| formula | space group | theory | computed VBM–CBM gap [eV] |
|---|---|---|---|
| low-temperature argyrodite Cu8GeS6 | - | HSE | 1.71 |
| Na2Sn(OH)6 | P-3 | r2SCAN+rVV10 | 4.52 |
| wadeite-type K2Si4O9 | - | HSE | 6.59 |
| Be8HgCd7Si16As32 | I-4 | r2SCANh | 1.91 |